{"compound": "AlBP2", "space_group": "R3m, #160", "system": "uniaxially strained by +1% along [0001]", "method": "r²SCAN", "average Poisson strain [%]": -0.181}
{"compound": "3R-gallium monoselenide", "system": "uniaxially strained by +0.8% along [11-20]", "method": "HSE06+D3", "average Poisson strain [%]": -0.094}
{"compound": "Pb3CdSnS5", "space_group": "R3m, #160", "system": "uniaxially strained by +1% along [0001]", "method": "HSE06", "average Poisson strain [%]": -0.325}
{"compound": "rhombohedral trinickel carbide", "system": "uniaxially strained by +2% along [11-20]", "method": "r²SCAN", "average Poisson strain [%]": -0.737}